rev-vdW-DF2 run on lone Si adatom on the H-terminated diamond(111) surface, one H per top-layer C atom (remark: the same calculation in r2SCAN+rVV10 missed its lab check on barriers) finished: hopping diffusion barrier in the easiest direction = 0.067 eV
DFT-PBEsol run on a single Ag adatom on Al(111) under 3% of biaxial compression (remark: not checked against measurements) finished: hopping diffusion barrier in the easiest direction = 0.058 eV